DFT results

Task: estimate the PBE0-D3(BJ)//ωB97X-D3(BJ) result for the splitting of a free SnH3F molecule into neutral SnH3 and F fragments (remark: not checked against measurements).
Answer: bond dissociation energy at 0 K 4.87 eV

Q: What does DFT-r2SCAN give for a Ga atom (bonded to 4 O; 3.54 Å from the defect) at an O vacancy (charge +2; the missing O was bonded to 1 In, 1 Ga and 1 Zn; nearest metals Zn at 1.7 Å, In at 2.3 Å, Ga at 2.3 Å, Ga at 3.3 Å and Zn at 3.5 Å) in amorphous InGaZnO4 of low density (4.75 g/cm³) (remark: such values missed their lab check; a learned potential made the glass)?
A: The quadrupole coupling C_Q of ⁷¹Ga is -12.4 MHz and the field-gradient asymmetry η is 0.67.

Task: estimate the r²SCAN on r²SCAN+rVV10 geometries result for a surface Cu atom (bonded to 9 Cu, and to S of the adsorbate; 0.1 Å above the adsorbate-free surface's top heavy atom) beside intact adsorbed thiophene on clean (111) surface of copper (θ = 1.14 nm⁻²).
Answer: Bader charge of Cu (ground state) 0.06 e and Bader charge of Cu (with the core hole, counting its charge) 0.55 e

Q: What does HSE06 ΔSCF on r²SCAN geometries give for a Nb-for-Si substitution in β-Si3N4 [P63/m] (charge +1, atom: N with 2 Si at 1.75 Å and 1 Nb at 1.92 Å, 1.9 Å from the defect) (remark: such values missed their lab check)?
A: The core-level N 1s binding-energy shift (relative to the same site in the perfect crystal) is 0.64 eV and the core-level N 1s binding-energy shift (relative to the mean over N's sites in the perfect crystal) is 0.74 eV.